First-principles data

[HSE] Nb3W3Mo2 [Immm], (100) surface, 9.0 Å film: density of states within about 0.2 eV of the Fermi energy = 0.511 states/eV per atom
[PET-MAD-S 1.6 (machine-learned potential)] orthorhombic BaSiO₃ [P2₁2₁2₁, no. 19]: V/N = 16.1 Å³/atom
[vdW-DF2] trigonal Ti₂N [P3̄1m, no. 162]: theoretical energy band gap = 0.00 eV
[HSE] tetragonal HgSe [P4₂/mnm, no. 136], lithium-for-mercury substitution, 1 out of 16 (remark: doubtful: it includes the strain energy of another functional's geometry): substitutional energy = -0.69 eV
[M06-SX] monoclinic Cs₂CaCd₂O₄ [C2/m, no. 12], nitrogen-for-oxygen substitution (6-fold site), 1 out of 12: theoretical largest energy gap near the Fermi level = 2.118 eV, theoretical gap between the highest occupied and lowest unoccupied levels = 2.118 eV, net μ_spin per cell = 1 μB, largest local spin magnetic moment μ_spin = 0.642 μB
[r2SCAN+rVV10] rhombohedral Cu₈Al₁₅NiO₃₂ [R3̄m, no. 166]: density of states within about 0.4 eV of the Fermi energy = 0.247 states/eV per atom, spin polarization ratio near the Fermi energy = -97.64 %, largest local spin magnetic moment μ_spin = 0.684 μB
[r²SCAN] orthorhombic TlMnCl₃ [Pnma, no. 62], (001) facet, film 21.7 angstroms in thickness: VBM depth below vacuum = 5.98 eV
[r²SCAN] La2Fe2P2N [C2/m], (110) surface, 6.9 Å film: nearest-neighbor distance averaged over all atoms = 2.088 Å, slab thickness between the outermost nuclei = 6.071 Å, separation of the closest pair of atoms = 1.724 Å